When NbAu2 (space group P6/mmm) is calculated with DFT (r2SCAN), the axial strain ε_a (%) at a volume strain of 1% is 0.34 and the percent change in lattice parameter c per 1% change in volume is 0.33.
When LiPd (space group P-6m2) is calculated with DFT (r2SCAN), the axial strain ε_a (%) at a volume strain of 1% is 0.26 and the percent change in lattice parameter c per 1% change in volume is 0.49.
We ran DFT (r2SCAN) on LuAlO3 (space group Pnma) and found that its axial strain ε_a (%) at a volume strain of 1% is 0.34, its relative change in lattice constant b (%) for a volume expansion of 1% is 0.35 and its percent change in lattice parameter c per 1% change in volume is 0.31.
We ran r²SCAN+U on Rb2NaVF6 (space group R-3m) and found that its axial strain ε_a (%) at a volume strain of 1% is 0.33 and its percent change in lattice parameter c per 1% change in volume is 0.33.